Calculated properties

Cr3 N4 Zr1 (space group #65)
functional: DFT-r2SCAN
remark: doubtful
DOS within ~0.2 eV of E_F: 0.192 states/eV per atom
degree of spin polarisation around E_F: -5.86 %

Cu1 Ru1 Ta2 (space group #99)
functional: DFT (LDA)
DOS within ~0.2 eV of E_F: 0.494 states/eV per atom
Fermi-surface average of v_F: 3.930 10⁵ m/s